Calculated properties

Compound  Space group  System  Theory  Number of Ga lattice sites left unoccupied  Number of Sb lattice sites left unoccupied  Total number of atoms left in interstitial, off-lattice or antisite positions  Number of atoms relocated to another lattice site of their own species  Final distance of the primary recoil atom from its original lattice site [Å]
gallium antimonide GaSb  F-43m, no. 216  primary Sb recoil, struck atom bonded to 4 Ga, 18.8 eV transferred, single event, 144 atoms per cell, 0 K, initial momentum along [0.17 -1 0.01], 48° off the direction to a bonded atom, Ga lying 4.8 Å downrange at a lateral offset of 1.8 Å  r²SCAN molecular dynamics  0.00  1  2  1  5.9